According to hybrid DFT (HSE06), the (101) surface plane of Sr2Sb2Te in I4/mmm, #139 (film thickness 8.3 Å) (remark: doubtful: it includes the strain energy of another functional's geometry) has a γ_surf of 0.3 J/m^2.

At the DFT (PBEsol) level, the Ag_Cu defect in Mg4AuCu in I422, #97 (substituted fraction x = 1/4) shows a substitution energy E_sub of -0.2 eV.

At the SevenNet-l3i5 (machine-learned potential) level, ordered Mg0.8Zn0.2S0.2Te0.2Se0.6 in P1, #1 shows a bulk modulus B of 45 GPa.

At the DFT (r2SCAN) level, the Fe_In defect in hexagonal InGaO3 (substituted fraction x = 1/6) shows a unit cell dimension a of 3.305 Å, a lattice constant c of 12.03 Å, a mean dopant-site bond length (CN = 6) of 2.074 Å and a per-atom volume change ΔV/V_0 of -1.798 %.

According to DFT (PBEsol), Cr substituting for Cu in MgCu2O3 in Pmmn (1 in 16) (remark: doubtful) has a mean density of states in a window of roughly ±0.4 eV centred on E_F of 0.349 states/eV per atom and a total spin moment per cell of 2.529 Bohr magnetons.

At the BEEF-vdW level, Ca4Ag3Bi8 in P-4m2, #115 shows a mean density of states in a window of roughly ±0.4 eV centred on E_F of 0.575 states/eV per atom.

At the TM level, Sc2AgGa in Fm-3m shows a mean density of states in a window of roughly ±0.4 eV centred on E_F of 0.782 states/eV per atom.

At the hybrid DFT (HSE06) level, Hf substituting for Ni in B2 NiAl in Pm-3m (1 in 16) shows a mean density of states in a window of roughly ±0.4 eV centred on E_F of 0.379 states/eV per atom.

At the DFT (PBEsol) level, In2CrTeO8 in Cmmm shows a mean density of states in a window of roughly ±0.4 eV centred on E_F of 0.202 states/eV per atom, a spin polarization near E_F of 84.21 %, a G_VRH of 75.65 GPa, an E_Hill of 199.0 GPa, a largest atomic spin magnetic moment of 1.711 Bohr magnetons and a Voigt-Reuss-Hill Poisson ratio ν_VRH of 0.315.

According to PET-OMat-S (machine-learned potential), the (11-20) surface plane of Ti4AlSiC2 in P-6m2, #187 (film thickness 6.1 Å) has a γ_surf of 2.2 J/m^2.

At the optB86b-vdW level, the (110) surface of TiW2Mn in F-43m (8.6 Å film) shows a mean density of states in a window of roughly ±0.2 eV centred on E_F of 0.950 states/eV per atom, a spin polarization near E_F of -10.75 % and a largest atomic spin magnetic moment of 1.910 Bohr magnetons.

At the DFT (PBEsol) level, Ta4FeRh in P4/mcc shows a c33 of 379.0 GPa, a c44 of 59.58 GPa, a Voigt-Reuss-Hill Poisson ratio ν_VRH of 0.376, a longitudinal sound speed in the polycrystalline material of 4.606 km/s, a transverse acoustic velocity v_T in polycrystalline form of 2.052 km/s and a Debye temperature from elastic wave velocities of 273.8 K.

At the HSE06+D3(BJ) level, the V_S (q = 0) defect (site 1 of 4) in S in P212121, #19 (32-atom supercell) shows a calculated maximum gap around the Fermi energy of 2.821 eV and a calculated energy gap between occupied and unoccupied states of 2.821 eV. Measurements on undoped S (orthorhombic, Fddd) find a band gap of 2.6 eV.

At the HISS level, the (101) surface of SrNi2Si2 in I4/mmm (7.5 Å film) (remark: doubtful: it includes the strain energy of another functional's geometry) shows a γ_surf of 1.0 J/m^2.

At the PBE0 level, ordered Hg0.2Zn0.8Se0.8Te0.2 in Cm, #8 shows a calculated energy gap of 0.9 eV.

According to r2SCAN+D3(BJ), TiSn2S6 in R-3, #148 has a volume of 22 Å3/atom.